Computed values

r²SCAN predicts that interstitial B at the coincidence interface of tetragonal MoSi2(110) with O-terminated α-quartz SiO2(0001) (most stable interstitial site, one solute atom per 1.59 nm², matched at 9:7 surface cells, rotated by 19°, SiO2 strained by 4.4% and 4%) (remark: not checked against measurements; an idealized interface, with no sites tried inside the SiO2; the partner has distorted) has an E_segr vs interstitial solute in bulk MoSi2 (<0 = bound) of -2.20 eV.